[r2SCAN+rVV10] amorphous Si3N4 bearing 4.3 fluorine atoms and 4.3 NH groups per square nanometer, inhibitor layer of butanethiol (bound by BuSH → C4H9S* + H*, opening a bond of the surface), 1.16 nm² surface unit cell, packing density 0.9 molecules/nm² (remark: one patch of a glass that a learned potential made; sensitive to the site; the slab has a lower form; this layer may not form): mean S-Si bond length to the surface = 2.10 Å, mean qB of the largest adsorbed fragment of each molecule = -0.69 e, difference in cell dipole moment, inhibited minus uninhibited surface (positive if its positive end points outward) = 0.21 e Å